Computed values

ZrAuAl$_2$ (space group Cmcm, No. 63)
functional: r2SCAN
unit cell dimension a: 4.106 Å
b-axis lattice constant: 10.28 Å
c: 6.730 Å
calculated density: 7.998 g/cm3
mean NN distance: 2.687 Å
shortest interatomic contact: 2.594 Å

PdSnS (space group Pca21)
functional: PET-MAD-S 1.6 (machine-learned potential)
softest optical mode frequency at q = 0 (negative if unstable): 83.05 1/cm